DFT results

[DFT (LDA)] O8PSc2V (space group I-4m2): m_h* (harmonic average over directions) = 5.207 m0
[r²SCAN+rVV10] Co4P4S3Se (space group R3): m_h* (harmonic average over directions) = 0.464 m0, mixing enthalpy with respect to P213 CoPS and P213 CoPSe = 11.47 meV/atom
[PBEsol+D3(BJ)] Cs3RbSe2 (space group P-4m2): m_h* (harmonic average over directions) = 1.684 m0
[DFT-PBEsol] Lu4S4SeTe (space group C2/m) (remark: doubtful): m_h* (harmonic average over directions) = 0.324 m0
[DFT (r2SCAN)] ClI2In2Na (space group C2/c): m_h* (harmonic average over directions) = 0.703 m0, max. Γ phonon freq. (computed cell) = 206.3 1/cm
[DFT (r2SCAN)] InGaAlP3 (space group Cm): m_h* (harmonic average over directions) = 0.289 m0
[AM05] CdPb2Se4Sn (space group R3m): m_h* (harmonic average over directions) = 0.189 m0
[hybrid DFT (HSE06)] Mg5S4Se (space group C2/m) (remark: doubtful): m_h* (harmonic average over directions) = 0.668 m0
[rVV10] Br3Hg2I (space group Cm): m_h* (harmonic average over directions) = 0.772 m0, shear modulus (VRH average) = 6.03 GPa, E_Hill = 15.81 GPa, Poisson's ratio (Hill) = 0.311
[DFT-PBEsol] BrCs2I3Pb (space group Immm): m_h* (harmonic average over directions) = 0.258 m0
[DFT (LDA)] Sc2Se3 (scandium(III) selenide) (space group R-3): m_h* (harmonic average over directions) = 0.266 m0
[DFT-PBEsol] As2F8KRb (space group C2) (remark: doubtful): m_h* (harmonic average over directions) = 7.679 m0